Simulation summary

formula	space group	case	theory	remark	result
wolframite NiWO4	-	-	harmonic phonons in HSE06 (as a correction to r2SCAN's, with PBEsol+U's Born charges)	-	average vibrational frequency calculated with the HSE06 hybrid functional 396 cm⁻¹; ZPE (HSE06) 73.6 meV atom⁻¹; wavenumber of the softest cell-doubling phonon with the HSE06 hybrid functional (negative when imaginary) 42 cm⁻¹; upper limit of the phonon spectrum calculated with HSE06 928 cm⁻¹; 1D u_rms (O, 0 K, HSE06) 0.0523 Å; O mean force constant ⟨F⟩ from HSE06 271 N/m
TiV2C3	C2/m	-	r2SCAN meta-GGA	-	r2SCAN electron-phonon resistivity at room temperature in the lowest-resistivity direction 32.83 uOhm cm
huntite-type ErFe3(BO3)4	R32	-	r2SCAN+U	-	compression modulus 184 GPa
PbGe2O6	P-31m	-	r2SCAN meta-GGA	-	heat of formation -1.5 eV/atom
Er2Ir3Sn5	Cmc21	(021) slab	r2SCAN meta-GGA	-	surface energy γ 1.1 J m-2
Er2CuGe4O12	P-1	-	HSE06 hybrid DFT	4f levels left out	theoretical band gap 4.4 eV
Dy3Pt5Ga6	Immm	-	r2SCAN meta-GGA	-	heat of formation -1.1 eV/atom
In3Se4	Fd-3m	-	r2SCAN, intrinsic part, bands filled at 300 K	-	σ_SH (r2SCAN) 97 ħ/e S/cm; r²SCAN intrinsic SHC for a spin current polarized along its flow direction 0 ħ/e S/cm
BaSrO2	R-3m	-	Boltzmann equation in r2SCAN	-	proportion of κ_L due to wave-like phonon tunnelling at room temperature (Boltzmann equation, r2SCAN) 5.71 %; ratio of κ_L in the most conductive direction to that in the least conductive at room temperature (Boltzmann transport, r²SCAN) 1.02; lattice contribution to the thermal conductivity along the least conducting axis at room temperature, calculated by solving the BTE with the r²SCAN functional 3.94 W m⁻¹ K⁻¹; mean relative phonon linewidth at room temperature (r2SCAN) 4.7 %; lattice thermal conductivity (κ_xx + κ_yy + κ_zz)/3 at room temperature in r2SCAN 3.96 W m⁻¹ K⁻¹
CdSn2As2	R-3m	-	the Boltzmann equation for a metal (r2SCAN, scaled by Ziman's formula, with PBEsol's spin-orbit correction)	-	r2SCAN Ziman electron-phonon resistivity at 77 K, SOC-corrected where applicable 4.62 uOhm cm
SbSe2	C2/m	temperature: 300	Boltzmann equation in PET-MAD, on a structure that the potential relaxed and DFT didn't	-	average phonon linewidth-to-frequency ratio at room temperature from the Boltzmann transport equation with a machine-learned interatomic potential 9.00 %
Sc2PdAl	P4/mmm	-	r2SCAN meta-GGA	-	transport spin polarization (negative if minority spins dominate) 0.00 %; minimum plasma frequency over all directions 3.64 eV; largest principal plasma frequency 4.28 eV; ρλ figure of merit 16.6 10⁻¹⁶ Ω m²; (ρλ)_min (best transport axis) 15.0 10⁻¹⁶ Ω m²; ρλ along the worst axis 21.3 10⁻¹⁶ Ω m²
KTa2Se4	Pm	-	r2SCAN+rVV10	-	net magnetization 0.0 μB/atom
La5Au2	C2/c	(001) slab	r2SCAN meta-GGA	-	surface energy γ 0.8 J m-2
Ti3GaO	Cmcm	-	isotropic Eliashberg theory in r2SCAN	-	T_c (iso. Eliashberg, r2SCAN, incl. any SOC correction) 2.5 K
MnAl3	Pm-3m	element: Al	r2SCAN, with a core hole	-	mean Al 2p3/2 core-level binding energy from core-hole calculations 72.72 eV; range of Al 2p3/2 core-level binding energies across sites 0.00 eV